Calculated properties

HISS+SOC predicts that the (100) surface of Pb5S3SeTe (Imm2) (8.5 Å film) has an electron affinity of 3.85 eV.